Within optB88-vdW//rev-vdW-DF2, the reaction Ti(CH3NCH2)* → Ti* + CH3NCH2* on Al-terminated γ-TiAl(110) (remark: this method puts whole depositions too far uphill) is found to have a ΔE_r (each adsorbed species calculated separately) of 1.06 eV.
polar orthorhombic (Pca21) HfO2 (clamped to the polar phase's (101) plane at -3% biaxial strain, in its own lowest orientation) was studied in DFT-LDA (remark: not checked against measurements), where its shortest pseudocubic lattice parameter equals 4.828 angstrom, its length of the middle pseudocubic axis equals 4.986 angstrom and its longest edge of the pseudocubic cell equals 5.185 angstrom.
One Xe atom in organosilica glass (SiCOH) with Si:CH3 = 3:2 (model composition Si27C18O45H54) (at one cell's bottleneck, centred 1.86 Å from the nearest atom of the undisturbed glass, closest contact Xe to H 3.00 Å) was studied in r2SCAN+rVV10 (remark: not checked against measurements; the glass is a bond-switching model; one of the path's saddles is unconfirmed, so the barrier may be too low; a lower path may be missing), where its energy barrier for permeation from the gas phase to the highest saddle point on the most favourable path through the glass equals 0.48 eV, its percolation barrier for diffusion through the glass, measured from the deepest site equals 0.69 eV and its ZPE-corrected minus uncorrected permeation barrier equals 0.01 eV.
Within ωB97M-V//ωB97X-D3(BJ), the gas-phase dissociation Rh(C2H4)⁺ → Rh⁺ + C2H4 (remark: not checked against measurements; an atom's spin-orbit lowering may be too small) is found to have a ΔE of dissociation at 0 K of 1.91 eV.
Si at the coincidence interface of Al(111) with Ti-terminated TiN(111) (one solute atom per 0.90 nm², matched at 13:12 surface cells, rotated by 16.1°, TiN strained by -1.7% and -1.7%) was studied in r²SCAN (remark: not checked against measurements; an idealized interface, with no sites tried inside the TiN; the fracture surfaces are metastable; the conductor would break within itself first), where its surface segregation energy E_seg^surf relative to substitution in bulk Al, solute on the Al fracture surface (negative if bound) equals -0.25 eV.
anatase TiO2 with 2 Mg for Ti and 4 Ta for Ti in 12 formula units (lowest arrangement found, stress-free, space group P-1, the ideal anatase cell's axes a ≤ b, single domain at 0 K and fixed strain) was studied in r2SCAN+rVV10 with PBEsol's Born charges and ε∞ (remark: this method missed its lab check), where its ⟨ε_s⟩ equals 33.7, its static ε_r (E ∥ a) equals 44.4, its static permittivity ε_b equals 37.6 and its static dielectric constant along c equals 19.2.
Within HISS, O at an interstitial site in amorphous In-Ga-Zn oxide (In:Ga:Zn = 10:1:1 at. ratio) (at a site where it rests at charge 0 as a peroxide ion, with O bonded to In at 2.24 Å, Ga at 2.26 Å, In at 2.27 Å, and O bonded to In at 2.14 Å, In at 2.29 Å) (remark: a learned potential made the glass; not checked against measurements, and a related check on crystals missed; a single hole may be bound too weakly; one site in one model) is found to have a charge-state transition level (0/1−) under the CBM of 0.72 eV, a charge-state transition level (1−/2−) under the CBM of 1.29 eV, an acceptor ionization energy (0/1−) of 2.22 eV and a charge-state transition level (1−/2−) referenced to the VBM of 1.66 eV.
Within RPBE, an isolated O adatom on Al(111) (remark: the same calculation in r2SCAN+rVV10 missed its lab check on barriers) is found to have a hopping diffusion barrier E_hop along the lowest-barrier direction of 0.727 eV.
cyclo[CH(O)CHCHCHCH]_ads → Cp_ads + O_ads on the (111) facet of Ir was studied in rev-vdW-DF2 (remark: this method missed its lab check), where its transition-state energy relative to the adsorbed reactant equals 1.03 eV.
An In atom (bonded to 5 O at 2.05 to 2.18 Å) in a-InGaZnO4 (defect-free, quenched sample 5) was studied in HSE06 on r2SCAN geometries (remark: such values missed their lab check, which had only other elements; a learned potential made the glass), where its indium-115 quadrupolar coupling C_Q equals -107 MHz.
an isolated Cu atom on suspended defect-free graphene, strained 6% biaxially in tension (where it lands) was studied in r2SCAN+rVV10 (remark: this method missed its lab check), where its vertical distance from the sheet midplane equals 1.97 angstrom.
the reaction of Si(OH)F2-H with F⁻ in water that breaks the Si–H bond (3 further explicit waters, etchant at 1 mol/L, an alternative to the lowest path found, associative path) was studied in PBE0-D3(BJ)/SMD//B3LYP-D4 (remark: this method missed its lab check), where its Gibbs free energy barrier at 25 °C (largest rise from the reactants or any preceding minimum) equals 92.6 kJ/mol.
the aqueous cleavage of the Si-N bond of Si(NH2)3-NH2 (a cluster model of silicon nitride) by water (helped by NH4⁺) (3 further explicit waters, etchant at 1 mol/L, associative path) was studied in ωB97M-V/SMD//B3LYP-D4 (remark: this method missed its lab check; ωB97M-V's Si-N barriers are far below those from measured etch rates), where its gas-phase electronic contribution to ΔG‡ at 25 °C equals -40.6 kJ/mol, its continuum solvation component of the Gibbs free energy barrier at 25 °C equals 15.2 kJ/mol, its zero-point component ΔE_ZPE of the Gibbs activation energy at 25 °C equals 13.0 kJ/mol, its thermal enthalpy contribution to the Gibbs free energy of activation at 25 °C equals -3.1 kJ/mol and its ΔG‡ − ΔH‡ at 25 °C (entropic term, −TΔS‡) equals 56.8 kJ/mol.
Within r2SCAN+rVV10, a C atom (in C3H3N2; bonded to H, C and N; one of 2 alike) of reacted imidazole (split into C3H3N2 (on Mo) and H (on Mo)) on Mo(110)-(2×1)-O (θ = 1/2, 3-fold hollow sites) (coverage 0.89 per nm²) (remark: other products may be lower) is found to have a d(C–H) of 1.08 angstrom, a r(C-C) of 1.36 angstrom, a d(C–N) of 1.39 angstrom and a height along the surface normal, measured from the adsorbate-free slab's topmost heavy atom of 2.0 angstrom.
An O atom (in Cl2HMoOS; bonded to Mo) of the adsorbed product of the step O-MoOCl3* + H2S → O-MoOCl2(SH)* + HCl (earlier: MoOCl4 binds at O-H and loses Cl as HCl) on α-cristobalite SiO2 (101) with silanol number α_OH = 4.9 nm⁻² (single silanols) (coverage 0.61 per nm²) was studied in HSE06 ΔSCF on r2SCAN+rVV10 geometries (remark: its lab check passed, but had no case like this; the product may have lower forms), where its O 1s core-level binding energy (CLBE, from the surface's pre-adsorption vacuum level, aligned to one measured peak) equals 538.05 eV and its O 1s core-level shift with respect to the substrate line equals 0.10 eV.
Within PBE0-D3(BJ), the gas-phase reaction SiMe4 + NH3 → SiMe3(NH2) + CH4 is found to have an absolute wavenumber of the transition state's imaginary normal mode of 793 cm⁻¹, a d(N-H) of the breaking bond in the transition state of 1.117 angstrom, a d(Si-C) of the breaking bond in the transition state of 2.455 angstrom, a transition-state C-H bond length (bond being formed) of 1.634 angstrom and a transition-state Si-N bond length (bond being formed) of 1.907 angstrom.
The reaction HfCp(NMe2)3 → C11H22HfN3* + H* (by C-H scission; HfCp(NMe2)3 = (cyclopentadienyl)tris(dimethylamido)hafnium) at a full inhibitor layer of C6H6 (bound by C6H6 → C6H6*; 2.5 per nm²), less one molecule per cell, on bare ruthenium(0001) (1.57 nm² cell, gas at 10 Pa) was studied in transition-state theory on r2SCAN+rVV10 (remark: not checked against measurements; an unconfirmed saddle; assumes that the H is carried off; the inhibitors move aside, over an unknown barrier; with estimated vibrations), where its log10(net TOF / s⁻¹) at 150 °C, without competing reactions equals 4.0, its log10(net TOF / s⁻¹) at 250 °C, without competing reactions equals 2.5 and its log10(net TOF / s⁻¹) at 350 °C, without competing reactions equals 1.0.
the gas-phase reaction AlMe2(NEt2) → AlMe2(NHEt) + C2H4 was studied in ωB97M-V//PBE0-D3(BJ) (remark: not checked against measurements), where its ΔH‡_298K for a single step equals 289.4 kJ/mol, its ΔG^‡ for one step at 298 K, 1 bar equals 288 kJ/mol, its ΔG^‡ for one step at 500 K, 1 bar equals 287 kJ/mol and its ΔG^‡ for one step at 700 K, 1 bar equals 286 kJ/mol.
Within r²SCAN, an O atom (neighbours Ga at 1.85 Å (which has 4 O), Zn at 1.94 Å (4 O), Zn at 2.09 Å (4 O), Zn at 2.14 Å (2 O); 2.93 Å from the defect) at an O vacancy (charge 0; the missing O was bonded to 1 Ga and 2 Zn; nearest metals Zn at 1.3 Å, Ga at 1.8 Å, Zn at 2.8 Å, Ga at 3.0 Å and Zn at 3.1 Å) in amorphous gallium-zinc oxide (2:1 Ga:Zn) (remark: such values missed their lab check; a learned potential made the glass; includes a lasting rearrangement of the glass) is found to have a NQCC C_Q for ¹⁷O of -4.73 MHz and an asymmetry parameter of the nuclear quadrupole interaction of 0.06.
Ta(CH3O)2(NH3)_ads → Ta(CH3OH)(CH3O)(NH2)_ads on TaN(10-11) (ε phase, N surface termination) was studied in harmonic transition-state theory on RPBE//rev-vdW-DF2, where its log10(k_f/s⁻¹) at 200 °C equals 0.6, its log10(k_f/s⁻¹) at 300 °C equals 2.7, its log10(k_f/s⁻¹) at 400 °C equals 4.2 and its log10 of the reverse rate constant in s⁻¹ at 300 °C equals 6.2.
Within ωB97M-V//ωB97X-D3(BJ), the gas-phase dissociation Ir(hfac)(C2H4)⁻ → Ir(hfac)⁻ + C2H4 (hfac: hexafluoroacetylacetonato) (remark: not checked against measurements; spin-contaminated) is found to have a ΔE of dissociation at 0 K of 2.64 eV.
cubic HgTl (space group Pm-3m, no. 221) was studied in RPBE + Boltzmann transport with electron-phonon scattering (remark: the same calculation in r2SCAN missed its lab check on Hall coefficients for a constant mean free path; the mean free path is too short for Boltzmann transport to be reliable; the phonons aren't converged), where its normal Hall coefficient at 295 K (low field, negative for n-type conduction) equals -2.78 ×10⁻¹⁰ m³/C and its phonon-limited Hall mobility μ_H at 295 K equals 4.1 cm² V⁻¹ s⁻¹.
an isolated P⁰–Sb⁰ atom pair (lowest electronic state found, relative to the separate atoms) was studied in scalar-relativistic LDA (remark: not checked against measurements), where its interaction potential at an internuclear distance of 0.7 Å equals 501.8 eV, its interaction potential at an internuclear distance of 0.8 Å equals 303.5 eV, its interaction potential at an internuclear distance of 0.9 Å equals 189.1 eV, its interaction potential at an internuclear distance of 1 Å equals 121.9 eV, its interaction potential at an internuclear distance of 1.1 Å equals 80.36 eV and its interaction potential at an internuclear distance of 1.2 Å equals 53.20 eV.
An O atom (of a hydroxyl; neighbours Zn at 2.07 Å (which has 4 O), In at 2.12 Å (5 O); H at 0.974 Å; 0.97 Å from the defect) at interstitial H (charge +1; as a hydroxyl; nearest metals Zn at 2.4 Å, Zn at 2.5 Å, In at 2.6 Å, Ga at 2.6 Å and In at 2.7 Å) in amorphous In-Ga-Zn oxide (In:Ga:Zn = 1:3:2) was studied in LAK ΔSCF on r2SCAN geometries (remark: a learned potential made the glass; without the cell's charged background, about 0.2 eV higher per unit of positive charge), where its O 1s binding energy relative to the average for oxygen in the defect-free film equals 0.98 eV.